Calculated properties

compound	symmetry	method	result	observed
PrTeSe2	Cmcm, orthorhombic	r²SCAN+D4	mass density 6.49 g/cm^3; E_hull (compound itself excluded from the hull) 43 meV atom⁻¹; density of states at the Fermi level 0.17 per eV per atom	-
Heusler Co2MnGa	Fm-3m	r2SCAN	mass density 8.80 g/cm^3; E_hull (compound itself excluded from the hull) 1 meV atom⁻¹; E_coh per atom 4.10 eV/atom; density of states at the Fermi level 0.60 per eV per atom	-
Fe3CoAl4	P4/mmm	r2SCAN	mass density 5.69 g/cm^3; E_hull (compound itself excluded from the hull) 15 meV atom⁻¹; E_coh per atom 4.44 eV/atom; density of states at the Fermi level 0.23 per eV per atom	-
InNbRh2	I4/mmm, tetragonal	r²SCAN+rVV10	mass density 10.81 g/cm^3; E_hull (compound itself excluded from the hull) -20 meV atom⁻¹; E_coh per atom 5.80 eV/atom; density of states at the Fermi level 0.48 per eV per atom	-
Sr16Y8Ta7NbO48	I4/m	r2SCAN	mass density 6.23 g/cm^3; E_hull (compound itself excluded from the hull) 16 meV atom⁻¹; E_coh per atom 6.68 eV/atom	-
Ga2Zr	Cmmm, orthorhombic	r2SCAN	mass density 7.21 g/cm^3; E_hull (compound itself excluded from the hull) 26 meV atom⁻¹; E_coh per atom 4.41 eV/atom; density of states at the Fermi level 0.31 per eV per atom	-
Co2LaAs2	I4/mmm, tetragonal	PBEsol	mass density 8.13 g/cm^3; E_hull (compound itself excluded from the hull) 15 meV atom⁻¹; density of states at the Fermi level 0.53 per eV per atom	-
Mg2Ca2P3	C2/m, monoclinic	r2SCAN	mass density 2.42 g/cm^3; E_hull (compound itself excluded from the hull) 50 meV atom⁻¹; E_coh per atom 3.68 eV/atom	-
SnCuAg2S4	I-42m, tetragonal	r²SCAN+rVV10	mass density 5.02 g/cm^3; E_hull (compound itself excluded from the hull) 43 meV atom⁻¹; E_coh per atom 3.57 eV/atom; density of states at the Fermi level 0.63 per eV per atom	-
Pt2Cu	Pnma	r2SCAN	mass density 17.67 g/cm^3; E_hull (compound itself excluded from the hull) 27 meV atom⁻¹; E_coh per atom 5.21 eV/atom; density of states at the Fermi level 0.75 per eV per atom	-
B20-type rhodium germanide	-	r2SCAN	mass density 9.88 g/cm^3; E_hull (compound itself excluded from the hull) 66 meV atom⁻¹; E_coh per atom 5.15 eV/atom; density of states at the Fermi level 0.15 per eV per atom	RhGe (Pnma): density = 9.7 g/cm³ (experimental, not X-ray)
RuTi2Pb27O33	P1, triclinic	r²SCAN+rVV10	mass density 9.13 g/cm^3; E_hull (compound itself excluded from the hull) 63 meV atom⁻¹; E_coh per atom 4.50 eV/atom	-
Ga3AlP4	P-43m	r2SCAN	mass density 3.67 g/cm^3; E_hull (compound itself excluded from the hull) 3 meV atom⁻¹; E_coh per atom 3.78 eV/atom	-
Pt3PdNi4	P4/mmm, tetragonal	r2SCAN	mass density 14.72 g/cm^3; E_hull (compound itself excluded from the hull) 16 meV atom⁻¹; E_coh per atom 5.06 eV/atom; density of states at the Fermi level 1.07 per eV per atom	-
CrGa15Cu16Se24S8	P1, triclinic	r2SCAN	mass density 5.28 g/cm^3; E_hull (compound itself excluded from the hull) 19 meV atom⁻¹; E_coh per atom 3.61 eV/atom	-
Ni2Si3	Pnma	r2SCAN	mass density 5.19 g/cm^3; E_hull (compound itself excluded from the hull) 184 meV atom⁻¹; E_coh per atom 4.88 eV/atom; density of states at the Fermi level 0.20 per eV per atom	-